Task: estimate the DFT-LDA result for a (110)-oriented Au2 Zr1 surface [I4/mmm, tetragonal] (12.5 Å thick film).
Answer: work function 4.49 eV

Task: estimate the DFT-LDA result for a (10-11)-oriented Ir1 Ru4 surface [R-3m, rhombohedral] (6.9 Å thick film).
Answer: work function 4.81 eV

Q: What does DFT (PBEsol) give for a (110)-oriented Mo2 Ni1 W3 surface [Amm2, orthorhombic] (7.8 Å thick film)?
A: The work function is 4.35 eV.

Q: What does DFT-LDA give for a (110)-oriented Ag1 Fe1 Sc2 surface [P4/mmm, tetragonal] (6.6 Å thick film) (remark: doubtful)?
A: The work function is 4.06 eV.

Task: estimate the DFT (PBEsol) result for the (001) surface of RhSn4 [I41/acd] (17.4 Å film).
Answer: work function 4.30 eV

Task: estimate the DFT (PBEsol) result for a (101)-oriented Cu1 Ga1 Hf4 surface [P4/mcc, tetragonal] (8.1 Å thick film).
Answer: work function 3.78 eV

Task: estimate the HISS result for a (100) film of Ni5Ge (about 11 Å thick) (remark: doubtful).
Answer: work function 3.81 eV

Q: What does DFT (r2SCAN) give for a (110)-oriented Ag1 Al4 Ni3 surface [P4/mmm, tetragonal] (8.1 Å thick film)?
A: The work function is 4.70 eV.

Q: What does DFT (r2SCAN) give for a (11-20)-oriented Hf1 N4 Nb2 W1 surface [P-6m2, hexagonal] (7.4 Å thick film)?
A: The work function is 4.00 eV.

Q: What does hybrid DFT (HSE06) give for a (110)-oriented Co3 Ti2 Y1 surface [P4/mmm, tetragonal] (6.3 Å thick film)?
A: The work function is 3.76 eV.

Task: estimate the DFT-LDA result for the (100) surface of Sb5Se5S2 [C2/m] (6.6 Å film).
Answer: work function 5.19 eV

Task: estimate the DFT (PBEsol) result for a neutral Mo vacancy (next to 2 S, 2 Se and 2 Te) in a sheet of Mo2SSe2Te (36-atom cell) (remark: doubtful).
Answer: work function 4.54 eV